Calculations on Be3Au on HfO2 with r2SCAN (remark: a learned potential made the glass) yield a work function of the parted electrode of 4.101 eV and a unrelaxed work of separation of 3.012 J/m².
With r2SCAN, we obtain for crystalline Zr3YC4 on HfO2, with 2 interfacial O atoms per nm² (remark: a learned potential made the glass) a work function of the parted electrode of 4.318 eV and a unrelaxed work of separation of 3.519 J/m².
Calculations on Zn3Bi on ZrO2 with r2SCAN (remark: a learned potential made the glass) yield a work function of the parted electrode of 4.133 eV and a unrelaxed work of separation of 0.591 J/m².
Calculations on crystalline Mo3Hf on HfO2 with r2SCAN (remark: a learned potential made the glass) yield a work function of the parted electrode of 4.393 eV and a unrelaxed work of separation of 2.837 J/m².
With r2SCAN, we obtain for Be3Bi on amorphous HfSiO4 (remark: a learned potential made the glass) a work function of the parted electrode of 3.966 eV and a unrelaxed work of separation of 1.047 J/m².
With r2SCAN, we obtain for crystalline Hf3WN4 on HfO2 (remark: a learned potential made the glass) a work function of the parted electrode of 4.380 eV and a unrelaxed work of separation of 1.335 J/m².
With r2SCAN, we obtain for crystalline PdTa on amorphous HfO2 with 7 O/nm² between them (remark: a learned potential made the glass) a work function of the parted electrode of 5.326 eV and a unrelaxed work of separation of 3.285 J/m².
With r2SCAN, we obtain for crystalline TaAlN2 on ZrO2, with 4.5 interfacial O atoms per nm² (remark: a learned potential made the glass) a work function of the parted electrode of 5.699 eV.